Calculated properties

1. MoRh₄Cu intermetallic (I422): PET-OMat-S (machine-learned potential) formation enthalpy 0.18 eV/atom
2. Ta₅Pd₂ intermetallic (I4/mmm): PBEsol formation enthalpy -0.22 eV/atom